{"formula": "Cu2HgSiS4", "sg": "I-42m, tetragonal", "xc": "r²SCAN", "band gap's slope at 300 K (by vibrations at a fixed lattice) [meV/K]": -0.13, "band gap's zero point shift (by vibrations at a fixed lattice) [meV]": -56, "band gap's shift at 300 K (by vibrations at a fixed lattice) [meV]": -77}